Calculated properties

When a Ga_i center in indium gallium zinc oxide (P2/m) (Ga and Zn ordered in rows, charge +2, spin 1/2, about Cs symmetry, nucleus: Ga with 4 O at 1.86 to 1.93 Å and 1 In at 2.47 Å, part of the defect, 2.47 Å from the atom with the most spin) is calculated with DD-PBE0 on HSE06 geometries (remark: this charge is never the stable one), the quadrupole coupling eQVzz/h of ⁶⁹Ga is -19.2 MHz and the net spin on the atom (in its Voronoi cell) is 0.158 electrons.
We ran r2SCAN on HSE06 geometries on interstitial N in beta-Ga2O3 (C2/m) (charge 0, spin 1/2, about C1 symmetry, nucleus: Ga with 1 N at 1.94 Å and 5 O at 1.95 to 2.15 Å, 1.94 Å from the atom with the most spin) and found that its quadrupole coupling eQVzz/h of ⁶⁹Ga is -26.0 MHz and its net spin on the atom (in its Voronoi cell) is -0.004 electrons.
When a Pt_Ga center in gallium mononitride (charge 0, spin 3/2, about C3v symmetry, nucleus: Ga with 4 N at 1.94 to 1.95 Å, 6.38 Å from the atom with the most spin, mean of 6 alike) is calculated with PBEsol on HSE06 geometries, the quadrupole coupling eQVzz/h of ⁶⁹Ga is 2.52 MHz and the net spin on the atom (in its Voronoi cell) is 0.002 electrons.